La4AsS3 in I4/mmm / r²SCAN / heat of formation -2.3 eV per atom
CaCu4Cd2 in I4/mmm / r²SCAN / heat of formation 0.0 eV per atom
Cu2ZnTiTe4 in P-42m / HSE06+D3 / heat of formation -0.3 eV per atom
ordered In0.5Al0.5S in I-42d / r²SCAN / heat of formation -0.9 eV per atom
Nb2In7N in R-3m / GGA-PBEsol / heat of formation -0.2 eV per atom
hexagonal perovskite Ba5Ta4O15 / r²SCANh / heat of formation -3.3 eV per atom
NiF2 in Pbcn / HSE / heat of formation -2.5 eV per atom [observed: NiF2 (P42/mnm): formation enthalpy = -651.5 kJ/mol, or -2.251 eV/atom (298 K)]
PdSnS in Pca21 / rev-vdW-DF2 / heat of formation -0.5 eV per atom
rocksalt GeS in Fm-3m / HSE / heat of formation -0.1 eV per atom [observed: GeS (Pnma): formation enthalpy = -69 kJ/mol (298 K)]
WRe8C in R3m / r²SCAN / heat of formation 0.1 eV per atom
Ga4Hf3Sn2O16 in C2/m / r²SCAN / heat of formation -2.6 eV per atom
La2NdTe3 in P-62m / r²SCAN / heat of formation -1.7 eV per atom
Li3Nb4O12 in P1 / r²SCAN / heat of formation -2.7 eV per atom
CsGa3Se5 in P21/c, spin-unpolarized / r²SCAN+rVV10 / heat of formation -0.9 eV per atom
BaSr2SnS4 in Cm / r²SCAN+rVV10 / heat of formation -2.0 eV per atom
HfTaZnGa4Ge in Pmm2 / r²SCAN / heat of formation -0.3 eV per atom
SmTm9Bi2Pt2Sn7Ge2SiO42 in C2/m / r²SCAN / heat of formation -2.6 eV per atom
TiAuTl in F-43m / r²SCAN / heat of formation -0.1 eV per atom
ZrI2 in P63/mmc / HSEsol / heat of formation -1.1 eV per atom [observed: ZrI2 (phase not stated): formation enthalpy = -259 kJ/mol (298 K)]
MgSi12C12 in P3m1 / HSE / heat of formation -0.2 eV per atom
Ga3PTe3 in Pc / r²SCAN / heat of formation -0.4 eV per atom
La5Pb3Ge in P63/mcm / r²SCAN / heat of formation -0.8 eV per atom
ZrSiP in P4/nmm / r²SCAN / heat of formation -0.9 eV per atom
Nb5AlSn2 in I4/mcm / r²SCAN+rVV10 / heat of formation -0.3 eV per atom